MnBi2Se2Te2 (R3m), (0001) biaxial strain, ε_∥ = +2%, ε_⊥ = 0 by DFT-LDA -> maximum local spin moment 4.662 Bohr magnetons
Ta2V3Ge (P63/mmc) by DFT (PBE) -> maximum local spin moment 0.000 Bohr magnetons
YNi3Sn2 (P-62m) by DFT (PBE) -> maximum local spin moment 0.000 Bohr magnetons
Bi2FeAlO6 (R3) by DFT-LDA (remark: not the ground state) -> maximum local spin moment 3.884 Bohr magnetons
V2WMoTe8 (P-6m2) by DFT (r2SCAN) -> maximum local spin moment 1.160 Bohr magnetons
La2CoHfO6 (P4/mmm) by RPBE (remark: doubtful) -> maximum local spin moment 0.456 Bohr magnetons
cobalt(II) bromide (CoBr2), two-dimensional crystal by hybrid DFT (HSE06) -> maximum local spin moment 2.651 Bohr magnetons
Li2CoTiO4 (P1), atomic ordering with P1 symmetry by hybrid DFT (HSE06) (remark: not the ground state) -> maximum local spin moment 2.601 Bohr magnetons
Pd5Ni2Cu3B2 (F-43m) by DFT (PBE) -> maximum local spin moment 0.230 Bohr magnetons
CdCr3O7 (R-3) by DFT (r2SCAN) -> maximum local spin moment 2.250 Bohr magnetons
Nb2WMoO8 (C2/m), under biaxial strain of +2.4% in the (100) plane by hybrid DFT (HSE06) -> maximum local spin moment 1.343 Bohr magnetons
WMoZn12 (R-3m) by PW91 -> maximum local spin moment 0.191 Bohr magnetons